At the optB86b-vdW level, a sheet of VSnSe4 (-0.75% biaxial strain in its plane) shows a density of states within about 0.2 eV of the Fermi level of 0.506 states/eV per atom, a spin polarisation near the Fermi level of 59.07 % and a largest spin moment on one atom of 0.959 μB.
At the GGA-PBEsol level, CuVCl2F (P2/m, no. 10) (remark: not the ground state) shows a density of states within about 0.2 eV of the Fermi level of 0.414 states/eV per atom, a spin polarisation near the Fermi level of 99.95 % and a largest spin moment on one atom of 2.460 μB.
At the GGA-PBE level, fluorite-type nickel disilicide ((001)-plane biaxial strain: -0.75%) shows a density of states within about 0.2 eV of the Fermi level of 0.298 states/eV per atom, a mean Fermi velocity of 6.843 10⁵ m/s, an energy relative to the unstrained cell of 0.497 meV/atom and a mean in-plane stress, positive in tension of -0.790 GPa.
According to DFT-LDA, MnRh3B2C2 (P-6m2) has a density of states within about 0.2 eV of the Fermi level of 0.293 states/eV per atom.
At the MS2 level, PtWS2Se2 (P-3m1, no. 164) (remark: doubtful) shows a density of states within about 0.2 eV of the Fermi level of 0.175 states/eV per atom.
At the GGA-PBEsol level, Sb2B3N5 (R3m) (+2% uniaxial strain along [0001], other dimensions held) shows a density of states within about 0.2 eV of the Fermi level of 0.310 states/eV per atom, an energy relative to the unstrained cell of 3.108 meV/atom and a uniaxial stress, positive in tension of 4.323 GPa.
At the revPBE level, AlTl3 (P-6m2, no. 187) (remark: doubtful) shows a density of states within about 0.2 eV of the Fermi level of 0.389 states/eV per atom and a mean Fermi velocity of 8.166 10⁵ m/s.
At the r²SCAN level, fluorite-type LuH2 (Fm-3m) (+0.5% biaxial strain in the (111) plane) shows a density of states within about 0.2 eV of the Fermi level of 0.183 states/eV per atom, a mean Fermi velocity of 7.642 10⁵ m/s, an energy relative to the unstrained cell of 0.157 meV/atom and a mean in-plane stress, positive in tension of 1.180 GPa.
According to TPSS, ZrSSe (R3m, no. 160) (remark: doubtful) has a density of states within about 0.2 eV of the Fermi level of 0.156 states/eV per atom.
At the PW91 level, Ga3Pt2 (P-3m1, no. 164) shows a density of states within about 0.2 eV of the Fermi level of 0.229 states/eV per atom.
According to DFT-LDA, SnZnTa2 (Pmmm, no. 47) ((001)-plane biaxial strain: +1.6%) has a density of states within about 0.2 eV of the Fermi level of 0.557 states/eV per atom.
At the GGA-PBEsol level, 2H-gold shows a density of states within about 0.2 eV of the Fermi level of 0.298 states/eV per atom and a mean Fermi velocity of 12.91 10⁵ m/s.